{"compound": "SiHI₃(ads) → SiHI₂(ads) + I(ads) on CoSi(100) with mixed Co/Si termination", "method": "rev-vdW-DF2", "remark": "this method missed its lab check; an adsorbate has partly split; the barrier may be too low, as DFT didn't follow the whole path; it probably has a faster way to split", "energy barrier for the surface reaction from the adsorbed initial state [eV]": 0.26}
{"compound": "reaction Ir(CH3NC(CH2)NCH3)(CO)2* → Ir(CO)2* + CH3NC(CH2)NCH3* on Si-terminated IrSi(011) (axes b < a < c)", "method": "optB88-vdW//rev-vdW-DF2", "remark": "the same calculation in rev-vdW-DF2 missed its lab check", "energy barrier for the surface reaction from the adsorbed initial state [eV]": 0.50}